First-principles data

Fe2CoNi4 in Imm2, same cell size and shape as Fe2PtNi4
functional: HISS
magnetic moment: 1.64 μB/atom